First-principles data

Calculations on NaRb2S2SbSe2 (Fmm2, no. 42) with r2SCAN+rVV10 yield a static k value of 7. With DFT (r2SCAN), we obtain for AlAs2Na3 (Ibam, no. 72) a magnetization M of 0.0 Bohr magnetons per atom. With DFT (r2SCAN), we obtain for AgP2 (P21/c) a G-modulus of 29 GPa and a Young modulus of 78 GPa. With DFT (r2SCAN), we obtain for CrLu2O6 (P4_2/nnm, no. 134) (temperature: 300) a c-axis κ_lat at 300 K from first-principles Boltzmann transport (r²SCAN) of 2.23 W/m·K. Calculations on ordered PbSe0.5S0.5 (R-3m, no. 166) (temperature: 900, bands: hse06, carriers: holes, doping: 19) with r2SCAN's bands fitted to HSE06's (with spin-orbit coupling) yield a HSE06 band gap of the underlying bands, including spin–orbit coupling of 0.30 eV. Calculations on BaGaMgNaSe4 (I-4, no. 82) with DFT (r2SCAN) yield a hydrostatic piezoelectric coefficient dh of 0.0 pC/N, a largest shear piezoelectric strain constant of 60.6 pC/N and a maximum thickness-shear electromechanical coupling coefficient k² of 12.0 %. Calculations on NaAgIn2S4 (Imma) with DFT (r2SCAN) yield a V/N of 20 Å³ per atom. With DFT (r2SCAN), we obtain for the (110) surface of CoZn (C2221) a work function φ of 4.3 eV. With r2SCAN+rVV10, we obtain for In3N5SnZn (P2_1, no. 4) a G-modulus of 60 GPa and a Young modulus of 158 GPa. Calculations on BeB2Se4 (I-4) with r2SCAN+rVV10 yield a compression modulus of 82 GPa. Calculations on a (101) slab of Sc5SiTe5 (C2/m, no. 12) with r2SCAN+rVV10 yield a surface energy γ of 0.6 J m⁻². Calculations on Ag2KPS4 (I-42m, no. 121) with revTPSS yield a formation energy from the elements of -0.4 eV/atom. With DFT (r2SCAN), we obtain for LiY3O3N (Pm-3m) a polarization contrast in reflectance at 633 nm of 0 points, a mean interband contribution to Im ε between 800 and 2500 nm of 0.4, an average C_abs/V of a small sphere in water (λ = 700–1350 nm) of 47.7 μm² per μm³ and an average C_abs/V of a small sphere in water (λ = 400–700 nm) of 12.7 μm² per μm³. With DFT (r2SCAN), we obtain for AgCuSiTe3 (Cc, no. 9) a D_calc of 5.74 g/cm3, an E_compound − E_competing phases of 21 meV/atom and an energy of cohesion of 3.14 eV/atom. With Meep, on r2SCAN+rVV10 with the gap of HSE06, we obtain for higher manganese silicide Mn4Si7 a WGP extinction ratio at 365 nm of 26.5 dB and a transmission of the wire grid at 365 nm of 65 %. Calculations on As3GeSi2 (Cm, no. 8) with r2SCAN+rVV10 yield a calculated smallest direct band-gap energy Eg,dir of 0.79 eV. With DFT (r2SCAN), we obtain for YPtSi3 (I4mm) a compression modulus of 131 GPa. Calculations on Fe3Pt (Pm-3n) with DFT (r2SCAN) yield a maximum local magnetic moment of 3.06 μ_B, a μ_0M_s of 2.05 T, an absolute spin polarisation at the Fermi level of 49 % and an energy of the lowest non-ferromagnetic order relative to the ferromagnetic state of 244 meV per magnetic atom. When Fe3Pt (Cu3Au (L1_2) type, ordered, Pm-3m) is measured, the saturation moment per atom is 2.2 μB (extrapolated to 0 K, magnetization). When Fe3Pt (Cu3Au type, Pm-3m) is measured, the ordered moment is 2.7 μB (for Fe, 4.2 K, atomically ordered). Calculations on a (100) slab of Mo2Nb2O11 (P-1, no. 2) with r2SCAN+U yield a surface energy γ of 0.5 J m⁻². With Boltzmann equation in PET-OMat, on a structure that the potential relaxed and DFT didn't, we obtain for LaLuV2O6 (Pmn21) (temperature: 300) a mean ratio of phonon linewidth to phonon frequency at 300 K from the Boltzmann equation with MLIP force constants of 2.84 %, a fractional contribution of the wave-like channel to κph at T = 300 K from the BTE using a machine-learning potential (MLP) of 12.25 %, a proportion of heat-carrying phonon scattering due to 4-phonon interactions at 300 K (Peierls-Boltzmann equation, machine-learning force field) of 5.1 % and a thermal-conductivity-weighted median phonon mean free path at 300 K from the BTE with a machine-learning interatomic potential of 50.9 nm. With DFT (r2SCAN), we obtain for the (011) surface of ScPtBe (Cmcm) a work function φ of 3.5 eV. Calculations on Al4Ca3Mg2P2Si4 (C2/m, no. 12) (gap: HSE06, wavelength: 365, period: 100, width: 27, height: 150) with r2SCAN with the gap of HSE06, with independent particles yield an optical constant n of the film at a wavelength of 365 nm of 4.01 and a film extinction coefficient at 365 nm of 2.48. Calculations on Hf2Ta4V7 (R-3m, no. 166) with DFT (r2SCAN) yield a D_calc of 11.44 g/cm3, an E_compound − E_competing phases of 98 meV/atom, an energy of cohesion of 5.93 eV/atom and a total density of states (TDOS) at EF of 1.31 per eV per atom. With DFT (r2SCAN), we obtain for a (210) slab of B20 RhSn a surface energy γ of 1.2 J m⁻².